{"compound": "K3MgZn2As3O12", "space_group": "C2", "method": "HSE", "energy of mixing from KMgAsO4 and KZnAsO4 in the I-4 structure [meV/atom]": 0.016}